RbKS3 in #36 (-3% uniaxial strain along [001]) was studied in DFT-LDA, where its volume equals 25.2 Å³/atom.
Within PET-OMAD-S (machine-learned potential), TaWC in #156 (remark: without LO-TO splitting) is found to have a highest zone-center phonon of 672 cm-1.